{"formula": "Ru5Pt4(001)", "sg": "I4/mmm, No. 139", "case": "3.8 Å film", "xc": "DFT-HSE06", "remark": "doubtful: it includes the strain energy of another functional's geometry", "γ_surf [J m-2]": 2.69}